DFT results

| Crystal | Symmetry | System | Method | Remark | Result |
|---|---|---|---|---|---|
| trigonal Co8Ir3Rh5 | P3m1, trigonal | - | r²SCAN+rVV10 | doubtful: it includes the strain energy of another functional's geometry | E_form 0.05 eV/atom |
| orthorhombic CaPtSi (010) surface | Pnma, orthorhombic | 8.7 Å film | DFT-r2SCAN | - | N(E) within ~0.2 eV of EF 0.421 states/eV per atom |
| monoclinic NbS3Te3W2 | Cm, monoclinic | isolated sheet, 1 layer | rev-vdW-DF2 | - | N(E) within ~0.2 eV of EF 0.432 states/eV per atom |
| monoclinic AlGa4P3Sb2 (010) surface | Cm, monoclinic | 8.1 Å film | DFT-PBEsol | - | ionisation energy 5.04 eV |
| CdF4Ni | - | (010) slab, about 10 Å thick ({110} on the underlying tetragonal axes), with Br for the outermost F | HSEsol | - | maximum spin magnetic moment on a single atom 1.792 μB |
| trigonal GeI6Mn2 | P-31m, trigonal | neutral manganese-on-iodine antisite, 27-atom cell | DD-RSH-CAM | not the ground state | total spin moment ms of the cell 32 μB; maximum spin magnetic moment on a single atom 4.664 μB |
| cubic O6PtRa2Sc | Fm-3m, cubic | platinum-site iridium, 1 in 4 | DFT-r2SCAN | doubtful | degree of spin polarisation around EF 27.74 %; total spin moment ms of the cell 1.066 μB; maximum spin magnetic moment on a single atom 1.217 μB |
| tetragonal Mo4Sc3 (100) surface | I4/mmm, tetragonal | 7.9 Å film | DFT-r2SCAN | - | specific surface energy 2.22 J/m^2 |
| tetragonal AlBN2 (100) surface | P-4m2, tetragonal | 9.8 Å film | DFT-HSE06 | - | theoretical energy band gap 3.52 eV |
| rhombohedral Hg2S6TeZn5 | R3m, rhombohedral | sulfur-site bismuth (site 2 of 6), 1 in 18 | optB88-vdW | doubtful | total spin moment ms of the cell 0.432 μB; maximum spin magnetic moment on a single atom 0.179 μB |
| hexagonal C2SiTi2W | P63/mmc, hexagonal | - | HSE12s | - | N(E) within ~0.4 eV of EF 0.360 states/eV per atom |
| tetragonal ordered MgSe0.5Te0.5 | I-42d, tetragonal | - | PBEsol+D3 | - | theoretical energy band gap 2.45 eV |